With scalar-relativistic ωB97M-V, we obtain for an isolated pair of neutral Mg atoms (lowest electronic state found, relative to the separate atoms) (remark: not checked against measurements) a potential energy of interaction with the atoms 2.4 Å apart of 1.236 eV, a potential energy of interaction with the atoms 2.6 Å apart of 0.707 eV, a potential energy of interaction with the atoms 2.8 Å apart of 0.387 eV, a potential energy of interaction with the atoms 3 Å apart of 0.195 eV and a potential energy of interaction with the atoms 3.25 Å apart of 0.062 eV.